Computed values

When PtAl2 in Fm-3m (fluorite phase, (001)[110] shear deformation with the remaining strain components free to relax) is calculated with GGA-PBEsol (remark: the same calculation in r2SCAN missed its lab check; in r2SCAN an instability sets in before the peak; the crystal gives way abruptly), the ideal shear strength τ_max (first peak of true stress vs. strain) is 9.31 GPa.

We ran RPBE on SrF2 in Fm-3m (fluorite phase, (111)[11-2] shear deformation with the remaining strain components free to relax) (remark: the same calculation in r2SCAN missed its lab check; in r2SCAN an instability sets in before the peak) and found that its ideal shear strength τ_max (first peak of true stress vs. strain) is 5.62 GPa.

When AlAs in F-43m (in shear on (111) along [-1-12], other stresses relaxed) is calculated with HSE06 on r2SCAN geometries (remark: the same calculation in r2SCAN missed its lab check; in r2SCAN an instability sets in before the peak), the estimated ideal shear strength (ISS) at the peak strain from r2SCAN is 12.2 GPa.

When GeTe in R3m (polar rhombohedral structure, in shear on (0001) along [-12-10], other stresses relaxed) is calculated with GGA-PBEsol (remark: the same calculation in r2SCAN missed its lab check; the functionals may not fail in the same way; the crystal gives way abruptly), the ideal shear strength τ_max (first peak of true stress vs. strain) is 0.39 GPa.

When NbAl3 in I4/mmm (D022 structure, in shear on (001) along [010], other stresses relaxed) is calculated with r²SCAN (remark: this method missed its lab check; in r2SCAN an instability sets in before the peak), the ideal shear strength τ_max (first peak of true stress vs. strain) is 21.3 GPa and the ratio of ideal shear strength to shear modulus is 0.183.

We ran HSE06 on r2SCAN geometries on SiO2 in P41212 (α-cristobalite structure, in shear on (001) along [010], other stresses relaxed) (remark: the same calculation in r2SCAN missed its lab check; the functionals may not fail in the same way) and found that its estimated ideal shear strength (ISS) at the peak strain from r2SCAN is 3.40 GPa.

When Cu6Sn5 in C2/c (η′-phase structure, axes b < c < a, β = 98°, in shear on (100) along [010], other stresses relaxed) is calculated with RPBE (remark: the same calculation in r2SCAN missed its lab check; earlier instabilities weren't tested), the ideal shear strength τ_max (first peak of true stress vs. strain) is 4.48 GPa.

When CoAl in Pm-3m (pure shear stress on the (001) plane in the [100] direction) is calculated with RPBE (remark: the same calculation in r2SCAN missed its lab check), the ideal shear strength τ_max (first peak of true stress vs. strain) is 24.4 GPa.